FeSi64 (1 0 0) surface (No. 215), outermost layer 8 Si, subsurface 8 Si, 8 Si, 8 Si, 8 Si, 8 Si and FeSi8, from the bulk band edges; HSE06 hybrid DFT; ionisation energy 5.1 eV
YIn4Br7 (No. 12); r²SCAN+rVV10; average volume per atom 33 Å³/atom
zirconium oxide, Ru_i diffusion, monoclinic, charge state +4, unpaired electrons: 2; r2SCAN meta-GGA (remark: this method missed its lab check); energy barrier to migration along [1 0 1] 2.93 eV
PtP2O6 (No. 53), carbon-on-oxygen substitution (C_O), site 4g at 0.25 0.35 0.25; r²SCAN with HSE06 band edges (remark: further charges may be stable); unpaired-electron count n_unp at a net charge of 0 2; unpaired-electron count n_unp at a net charge of -1 1; unpaired-electron count n_unp at a net charge of -2 0.00
Ca5Ge3 (0 0 1) surface (No. 140), outermost layer half a plane of Ge, subsurface 2 Ca; r2SCAN meta-GGA; isotropic part of the surface stress tensor (positive for tension) -0.9 N/m
AgNTe2 (0 0 1) surface (No. 65), outermost layer Te, subsurface Ag; r²SCAN+rVV10; WF 5.1 eV
CaZn7O8 (11-20) surface (No. 156), outermost layer CaZn3O4, subsurface O, from the bulk band edges; r2SCAN meta-GGA; ionisation energy 5.1 eV
B2 CoAl (Pm-3m), neutral Co vacancy, Co-rich; r2SCAN meta-GGA; formation energy of the unrelaxed defect 1.54 eV; total magnetic moment change ΔM 0.6 μ_B